Calculated properties

the MoS<sub>2</sub>(1L)/Ga<sub>2</sub>S<sub>3</sub>(1L) stack (polar Ga<sub>2</sub>S<sub>3</sub>, α-In<sub>2</sub>Se<sub>3</sub> prototype) (commensurate 2×2/√3×√3 heterobilayer, twist angle 30°, strain applied to the polar layer, whose dipole points away from MoS<sub>2</sub> on its 6-fold coordinated face) was studied in rev-vdW-DF2 (remark: not checked against measurements), where its VB offset (positive when the MoS<sub>2</sub> edge lies above the polar layer's) equals 0.879 eV and its E<sub>v</sub> of MoS<sub>2</sub> (vacuum level below the polar layer set to zero) equals -4.773 eV.
Within DFT (r2SCAN), a stack of SiO2 on the polar faces of 4H-SiC (model 3) (interface 2, the C face, (000-1), of 4H-SiC against SiO2) (remark: one small model of the interface; the same calculation in HSE06 missed its lab check) is found to have a valence band offset (VBM of 4H-SiC less that of amorphous SiO2) of 2.21 eV and a conduction band offset (CBM of amorphous SiO2 less that of 4H-SiC) of 1.55 eV.